Calculated properties

## Hf9Se2S16 (C2/m), intermediate pair configuration
HSE06+D3 results
minimum Se–Se separation: 5.069 Å